[HISS] ZrMoN₂ in P31m: calculated smallest direct gap = 0.825 eV, reciprocal of the direction-averaged inverse hole effective mass = 0.401 m_e
[LDA (VWN)] Zr₂TiC₃ in I4/mmm: near-Fermi-level density of states (DOS, window half-width ≈ 0.4 eV) = 0.163 states/eV per atom
[r²SCAN] Sc₂S₃ in Fddd, Bi atom occupying a S lattice site (site 1 of 2), 1 out of 24: cell parameter a = 7.409 Å, b lattice parameter = 10.62 Å, cell parameter along the c axis = 22.11 Å, mean dopant–neighbour distance over the 4 closest atoms = 2.973 Å, ΔV/V (per-atom volumes) = 1.799 %
[AM05+U] Sr₂CuO₂ClBr in I4mm: near-Fermi-level density of states (DOS, window half-width ≈ 0.4 eV) = 0.128 states/eV per atom
[PET-MAD-S 1.6 (machine-learned potential)] InHf₂Zr₃N₄ in C2/m: formation energy = -1.06 eV per atom
[DD-r2SCANH] ordered PbS₀.₇₅Se₀.₂₅ in Pmmm, neutral interstitial Pb, 32-atom supercell (remark: doubtful: the k-mesh, or the interpolation on it, may be too coarse): calculated E_gap (HOMO-LUMO) = 0.119 eV
[r²SCAN] V3Ir5 in Amm2: average volume per atom = 13.7 A^3/atom
[HISS] As2Se3 in P-3m1, sheet, 1 layer: calculated band gap = 1.40 eV; vs lab value: bulk As2Se3 (amorphous): optical gap 1.8 eV (300 K, optical absorption)